Crystal & Symmetry & System & Functional & Remark & Result \\
\hline
4H-SiC & - & hydrogen interstitial neighboring phosphorus at the carbon position, 4H polytype, charge +1, spin 1/2, on the hexagonal site of C, about Cs symmetry, nucleus: C with 4 Si at 1.85 to 1.89 Å, 3.69 Å from the atom with the most spin & HSE & this charge is never the stable one & A$_{iso}$(¹³C) 28.2 MHz; dipolar ¹³C hyperfine coupling constant T (A∥ = a$_{iso}$ + 2T) 3.19 MHz; spin density integrated over the atom's Voronoi cell 0.033 electrons; local s-channel spin population (PAW-sphere projection) 0.004 electrons; p-projected spin magnetization within the atom's PAW sphere 0.017 electrons \\
C & Fd-3m & As on C's site next to a vacancy of C, charge 0, spin 1/2, about C2h symmetry, nucleus: C with 4 C at 1.53 to 1.55 Å, 2.44 Å from the atom with the most spin, mean of 4 alike & r2SCAN on HSE06 geometries & in a test radical the isotropic part was over 25% off the all-electron value & A$_{iso}$(¹³C) 6.28 MHz; dipolar ¹³C hyperfine coupling constant T (A∥ = a$_{iso}$ + 2T) 2.21 MHz \\